Formula & Space group & System & Method & Remark & Result \\
\hline
CuAl2 & I4/mcm & free-standing 0.57 nm thick (110) film, 5 atomic layers, both faces Al-terminated and cut 1.35 Å above the next Al layer, with 4.9 H atoms/nm² adsorbed in an ordered layer on the top face, 300 K, current along [1-1-1] & RPBE on rescaled r²SCAN geometries & not checked against measurements & ballistic conductance per unit width at E − E$_{F}$ = +0.2 eV 3.80 G₀/nm \\
gaseous ZrCl4(SMe2) & - & name: tetrachloro(dimethyl sulfide)zirconium & binary-encounter-Bethe (BEB) theory on G0W0 levels//ωB97X-D3(BJ) & not checked against measurements & maximum total electron ionization cross section σ$_{max}$ 28.0 Å²; electron energy at the ionization cross section maximum 68 eV \\
gas-phase dissociative ionization e⁻ + PdCp(OH) → PdCp⁺ + OH + 2 e⁻ & - & - & CCSD(T)//ωB97X-D3(BJ) & not checked against measurements; a ground state's spin is unsure & thermodynamic energy threshold E$_{thr}$ at 0 K 9.72 eV \\
polar orthorhombic (Pca21) ZrO$_{2}$ with Mg on 6.25% of the cation sites and compensating vacancies on 3.12% of the O sites & - & (001)-oriented film at 0% epitaxial strain, biaxial, one Zr$_{30}$Mg$_{2}$O$_{62}$ special quasirandom structure, uniform switching through the t-phase & r²SCAN+rVV10 & the polar phase is strongly distorted & cell volume per cation at the saddle point 33.78 Å^3; calculated band gap E$_{g}$ (at the transition state) 4.3 eV \\
individual Mn adatom on Mo(110) at +1.5% (tensile) in-plane biaxial strain & - & - & transition-state theory on RPBE with r²SCAN+rVV10's prefactor & not checked against measurements & adatom hop rate per path along the easy diffusion direction at 25 °C 1.1e+08 s⁻¹; adatom hop rate per path along the easy diffusion direction at 100 °C 7.8e+08 s⁻¹; adatom hop rate per path along the easy diffusion direction at 250 °C 7.6e+09 s⁻¹; adatom hop rate per path along the easy diffusion direction at 400 °C 2.7e+10 s⁻¹ \\
reaction CO$_{2}$* → CO* + O* on Ir(211) precovered with 9.1 CO per nm² & - & in-plane cell area 1.09 nm² & r²SCAN+rVV10//rev-vdW-DF2 & not checked against measurements & reaction energy with each species adsorbed separately 0.21 eV \\
unmodified palladium (111) & - & ordered monolayer of the phosphonic acid C12H27O3P (R-PO(OH)2 → RPO3H* + ½ H2, R = dodecyl), Γ = 5.09 molecules nm⁻², 1/cell & BEEF-vdW on rev-vdW-DF2 geometries & this kind of calculation missed its lab check; r2SCAN+rVV10's magnetism here may be an artefact; such changes were mostly too negative & work function change upon coating -1.45 eV \\
alpha-Al$_{2}$O$_{3}$ & - & Ga-Zr pair (GaAl–ZrAl), charge 0, spin 1/2, about C1 symmetry, nucleus: O with 3 Al at 1.82 to 1.94 Å and 1 Zr at 2.09 Å, 2.09 Å from the atom with the most spin & PBEsol on HSE06 geometries & this charge is never the stable one & isotropic hyperfine parameter a for ¹⁷O 2.19 MHz; electron–nuclear dipolar coupling constant T for ¹⁷O (A∥ = A$_{iso}$ + 2T) -5.30 MHz; ¹⁷O quadrupole coupling constant -2.60 MHz; N↑ − N↓ in the atom's Voronoi cell 0.064 electrons \\
amorphous In-Ga oxide (In:Ga = 2:1) & - & O atom (bonded to 3 In at 2.03 to 2.09 Å), defect-free, quenched sample 5 & LAK on r²SCAN geometries & such values missed their lab check; a learned potential made the glass & ¹⁷O C_Q 5.14 MHz \\
rhombohedral (R3m) InGaZnO$_{4}$ in which 6.25% of the Ga is replaced by Pb ([Pb] = 7.7×10²⁰ cm⁻³) & - & Ga and Zn on separate crystal planes, periodically arranged neutral dopants, cell fixed to the undoped r2SCAN one, spin-orbit interaction omitted & LAK on r²SCAN geometries & not checked against measurements; the conduction band edge is ill-defined & doping-induced shift of the lowest majority-spin CBM sublevel -0.841 eV; spectral weight of the lowest level arising from conduction-band-edge splitting in the majority-spin channel 47 %; shift ΔE of the second-lowest CBM-derived majority-spin level upon doping 0.519 eV; percentage spectral weight of the second-lowest split CBM level, majority-spin channel 52 % \\
zinc-blende BN & - & H interstitial (H$_{i}$), μ$_{tot}$(q = 0) = 1 μB, μ$_{tot}$(q = -1) = 0 μB, q = -1 in a metastable atomic configuration & r2SCAN & - & ΔQ in the one-dimensional configuration coordinate diagram (0/-1) 0.85 amu^½ Å; maximum displacement of any atom between the q = 0 and q = -1 geometries 0.15 angstrom \\
CaF$_{2}$ & #225 & Ta$_{i}$ diffusion, path: the lowest for long-range travel, charge +2 & r2SCAN & the supercell may bias an open shell's anisotropy; a doubtful electronic state; it may have changed its form; not checked against measurements & minimum hopping barrier among orientations at ε$_{biaxial}$ = +2% in the (001) plane 2.695 eV \\
amorphous InGaZnO_x (In/Ga/Zn molar ratio 4/1/1) & - & O atom (bonded to 3 In; 3.09 Å from the defect) at an O vacancy with one H 2.9 Å away (charge -1; as H on metal; the missing O was bonded to 3 In and 1 Zn; the metals nearest to the vacant site are In at 1.9 Å, In at 2.1 Å, Zn at 2.2 Å, In at 2.2 Å and In at 3.6 Å) & r2SCAN & not checked against measurements; a learned potential made the glass; it may ionize in a larger cell; metals trap two of the electrons, and in HSE06 such forms are almost never as stable as charge +1; without the cell's charged background, about 0.2 eV higher per unit of positive charge; with the core hole its sign may differ & initial-state ΔBE(O 1s) vs. the O mean in the defect-free film -0.28 eV; defect-induced initial-state shift in the O 1s binding energy of the same atom 0.13 eV \\
gallium zinc oxide (amorphous, 1 Ga per 1 Zn) & - & O atom (bonded to 4 Zn; 3.21 Å from the defect) at an O vacancy (charge 0; the missing O was bonded to 1 Ga and 3 Zn; nearest metals Zn at 1.6 Å, Ga at 1.6 Å, Zn at 1.8 Å, Ga at 3.0 Å and Zn at 3.0 Å) & r2SCAN & not checked against measurements; a learned potential made the glass; with the core hole its sign may differ & initial-state ΔBE(O 1s) vs. the O mean in the defect-free film -0.50 eV; defect-induced initial-state shift in the O 1s binding energy of the same atom -0.18 eV \\
amorphous InGaZnO4 (cooled at 3 K/ps) & - & Ga atom (neighbours O at 1.80, 1.82 and 1.83 Å; nearest metal Ga at 2.59 Å; 1.74 Å from the defect) at an O vacancy holding one H (charge 0; as H on metal; the missing O was bonded to 3 Ga; nearest metals Ga at 1.7 Å, Ga at 1.9 Å, Ga at 2.2 Å, Ga at 3.0 Å and Zn at 3.4 Å) & LAK on r²SCAN geometries & a learned potential made the glass; this form is never the stable one in HSE06 & local s spin magnetization inside the PAW sphere 0.031 electrons; p-orbital spin population in the atom's PAW sphere 0.069 electrons; net spin of d character in the atom's projector augmented-wave sphere 0.020 electrons \\
zinc and hafnium co-doped Al$_{0.67}$Sc$_{0.33}$N, hexagonal BN-like polymorph with planarity enforced, 2.08% and 2.08% of cation sites respectively & - & fully relaxed Al$_{30}$Sc$_{16}$HfZnN$_{48}$ supercell, one special quasi-random structure & r²SCAN+rVV10 & the same calculation in HSE06 missed its lab check & calculated band gap E$_{g}$ (counting any defect levels) 2.0 eV \\